DFT results

r2SCAN run on CdZnSeS in No. 160 finished: shear modulus = 22 GPa, Young's modulus = 59 GPa
r2SCAN run on Ti5Ru in No. 12 finished: shear modulus = 68 GPa, Young's modulus = 176 GPa
r2SCAN run on Sc2Mo in No. 12 finished: shear modulus = 34 GPa, Young's modulus = 88 GPa
r2SCAN run on Mn6Co6Ga3Ge in No. 166 finished: shear modulus = 71 GPa, Young's modulus = 184 GPa
r2SCAN run on ZrTi2Ga4 in No. 139 finished: shear modulus = 77 GPa, Young's modulus = 191 GPa
PBEsol run on K3Tl4Te4 in No. 71 finished: shear modulus = 6 GPa, Young's modulus = 15 GPa
r2SCAN run on Cu5Zn2Ge in No. 6 finished: shear modulus = 50 GPa, Young's modulus = 134 GPa
r²SCAN+rVV10 run on ScGeTe3 in No. 11 finished: shear modulus = 10 GPa, Young's modulus = 28 GPa
r2SCAN run on NdAsO4 (neodymium(III) arsenate) in No. 88 finished: shear modulus = 64 GPa, Young's modulus = 169 GPa
r²SCAN+rVV10 run on 24R-SiC in R3m finished: shear modulus = 203 GPa, Young's modulus = 470 GPa; vs experiment: SiC (phase not stated): shear modulus = 179 GPa (ceramic, armour-grade tile, density 3.152 g/cm3, ultrasonic), Young's modulus = 450 GPa (ceramic, 298 K)
r²SCAN+rVV10 run on BaIn2P2 in No. 194 finished: shear modulus = 35 GPa, Young's modulus = 87 GPa
r2SCAN run on BaAu4Ga4 in No. 87 finished: shear modulus = 26 GPa, Young's modulus = 69 GPa